MnNi5Ga6 (#71), (001) plane strained biaxially by +2% / SOGGA (remark: not the ground state) / theoretical band gap 0.00 eV
Ti3P (#82) / HSE06 / theoretical band gap 0.00 eV
Mg4La2PtAg (#38) / r2SCAN / theoretical band gap 0.00 eV
Nb2WMoSe8 (Pmm2), +2.25% uniaxial strain along [100], other dimensions held / r2SCAN+D3(BJ) / theoretical band gap 0.00 eV
TaIr2 (Cmmm) / r2SCAN / theoretical band gap 0.00 eV
SnAs4Se7 (#164) / B1WC / theoretical band gap 0.75 eV
zinc-blende cadmium selenide, [111] axis strained uniaxially by +1.5% / r2SCAN / theoretical band gap 0.98 eV [observed: unstrained CdSe (sphalerite, F-43m): band gap 1.7 eV (300 K, direct)]
D019 Fe3Ge (P63/mmc), spins up-down-up-down / r2SCAN / theoretical band gap 0.00 eV
Zr6Ge2N (#162), (11-20) plane strained biaxially by -1% / HISS / theoretical band gap 0.00 eV
potassium hexafluorogallate (K3GaF6) (#87) / r2SCAN0 / theoretical band gap 9.53 eV
Fe3Co3Pd2 (P4mm) / r2SCAN / theoretical band gap 0.00 eV
In4BiSe3 (#139), keeping the In4BiTe3 lattice / HISS / theoretical band gap 0.00 eV
Ta3W6Mo2 (#12) / HSE06 / theoretical band gap 0.00 eV
Cu2InMnSe4 (#121) / PBEsol / theoretical band gap 0.00 eV
ordered In0.5Ga0.5Se (#166) / HSE06 / theoretical band gap 0.00 eV
ZnGa2Se4 (Fd-3m), -1.5% uniaxial strain along [110] / r2SCAN0 / theoretical band gap 2.26 eV [observed: unstrained ZnGa2Se4 (phase not stated): band gap 2.2 eV (298 K, approximate; structure uncertain)]
Na4K2I5Cl (#12), [010], [001] shear strain component = +2.4% / DSH (remark: doubtful: the differences between the cells may be largely numerical noise or rounding) / theoretical band gap 5.89 eV
CH2ClI (Pna21), -1% biaxial strain in the (001) plane / PBE0 / theoretical band gap 5.33 eV
Au2Sn3Pb (Pn-3m) / LDA / theoretical band gap 0.00 eV
ZnS (P42/mnm) / r2SCAN / theoretical band gap 2.89 eV [observed: ZnS (sphalerite, F-43m): band gap 3.6 eV (at Γ)]
Cs2LiRhF6 (#225) / PBEsol / theoretical band gap 1.77 eV
Pb3ZnS4 (#215) / LDA / theoretical band gap 0.00 eV
Y5ScIr3Pd3 (#44) / r2SCAN / theoretical band gap 0.00 eV
Ti3SiO (#63) / rVV10 / theoretical band gap 0.00 eV